LDA gives v_Al^0 (next to 2 As and 2 P) in Al2B4PAs5 (Cm) (relative to the pure elements, supercell of 36 atoms) (remark: doubtful: it includes the strain energy of another functional's geometry) a formation energy of 1.48 eV.

BEEF-vdW predicts that In_i^0 in InSc6S4 (P21/m) (relative to the pure elements, supercell of 44 atoms) (remark: doubtful: it includes the strain energy of another functional's geometry) has a formation energy of 3.64 eV.

r2SCAN predicts that v_Pt^0 (site 1 of 3) in NiPt5Ge4 (Amm2) (relative to the pure elements, supercell of 30 atoms) has a formation energy of 0.95 eV.

PBEsol predicts that v_As^0 in Zn2MnBa2As2O2 (I4/mmm) (relative to the pure elements, supercell of 36 atoms) has a formation energy of 2.01 eV.

MACE-MPA-0 (machine-learned potential) predicts that Al_Ni^0 in AlNiCoFe (F-43m) (relative to the pure elements, supercell of 32 atoms) has a formation energy of 0.57 eV.

r²SCAN+rVV10 predicts that Ta_W^0 (6-fold site) in MoW2TaAs6 (Cm) (relative to the pure elements, supercell of 30 atoms) (remark: doubtful: it includes the strain energy of another functional's geometry) has a formation energy of -0.68 eV.

r²SCAN+rVV10 predicts that N_i^0 in Ni4MnY2P3 (P-4m2) (relative to the pure elements, supercell of 40 atoms) (remark: doubtful: it includes the strain energy of another functional's geometry) has a formation energy of 0.39 eV.

PBEsol predicts that Pd_In^0 in InPd2Zr3 (P4/mmm) (relative to the pure elements, supercell of 24 atoms) has a formation energy of -0.02 eV.

MACE-MPA-0+D3(BJ) (machine-learned potential) predicts that v_Zn^0 in Zn3CdSe3Te (R3m) (relative to the pure elements, supercell of 32 atoms) has a formation energy of 1.77 eV.

r2SCAN predicts that Y_i^0 in Sc4Y3N7 (R-3m) (relative to the pure elements, supercell of 42 atoms) (remark: doubtful: a label or description may not fit the structure that was computed) has a formation energy of 6.21 eV.

PET-OMat-S (machine-learned potential) gives v_Te^0 (site 2 of 4) in Sn2Ge3SeTe4 (Cm) (relative to the pure elements, supercell of 30 atoms) (remark: doubtful: it includes the strain energy of another functional's geometry) a formation energy of 2.13 eV.

r²SCAN+D3(BJ) predicts that Li_i^0 in PtRb2As2 (C2/c) (relative to the pure elements, supercell of 30 atoms) (remark: doubtful: it includes the strain energy of another functional's geometry) has a formation energy of 0.04 eV.

r2SCAN gives Ru_Li^0 (8-fold site) in RuLi4H6 (R-3c) (relative to the pure elements, supercell of 44 atoms) a formation energy of 3.79 eV.

HSE06 predicts that a neutral Sn vacancy (next to 3 Au and 1 Cu) in Au4CuInSn6 (P1) (24-atom cell, from the pure elements) (remark: doubtful: it includes the strain energy of another functional's geometry) has a formation energy of 0.29 eV.

MS2 gives Cu_As^0 (next to 3 Ni) in CuNiSr2As2 (P-6m2) (relative to the pure elements, supercell of 24 atoms) (remark: doubtful: it includes the strain energy of another functional's geometry) a formation energy of 3.23 eV.

r²SCAN+D3(BJ) predicts that v_F^0 in α-cristobalite beryllium fluoride (P41212) (beryllium-rich, 48 atoms/cell) (remark: doubtful: it includes the strain energy of another functional's geometry) has a formation energy of 2.25 eV.

LAK gives Mg_Ba^0 in AlMg3Ba2 (R-3m) (relative to the pure elements, supercell of 24 atoms) (remark: doubtful: it includes the strain energy of another functional's geometry) a formation energy of 0.88 eV.

r2SCAN predicts that v_Mg^0 (site 1 of 3) in NiCrMg6O8 (P4/mmm) (relative to the pure elements, supercell of 32 atoms) has a formation energy of 3.28 eV.

r2SCAN gives v_Ga^0 (site 3 of 4) in Ga6P2As3Sb (Pmm2) (relative to the pure elements, supercell of 24 atoms) (remark: doubtful) a formation energy of 3.81 eV.

PBEsol gives v_Al^0 in Al2In2AsSb3 (P-4m2) (relative to the pure elements, supercell of 32 atoms) a formation energy of 2.46 eV.

r²SCAN+D3(BJ)-ATM gives Sb_In^0 in Ga2InP2Sb (Cm) (relative to the pure elements, supercell of 36 atoms) a formation energy of 2.20 eV.

r²SCAN+D3(BJ) predicts that v_Se^0 (site 2 of 7) in TiHf3SSe7 (P3m1) (relative to the pure elements, supercell of 36 atoms) has a formation energy of 4.06 eV.

PBEsol predicts that O_i^0 in InTiHf2N (P4/mmm) (relative to the pure elements, supercell of 30 atoms) (remark: doubtful) has a formation energy of -3.55 eV.

r2SCAN predicts that H_i^0 in Ta3HfC2 (P63/mmc) (relative to the pure elements, supercell of 48 atoms) has a formation energy of -0.85 eV.